Calculated properties

r²SCAN run on Ga1 N1, Be_{Ga}-Si_{Ga}, charge 0, Cs symmetry, local vibrational mode: the 7th highest of 9, shared by the defect's Si and Be, in a phonon gap finished: angle of the motion from the c axis (for the defect's Si) = 43 degrees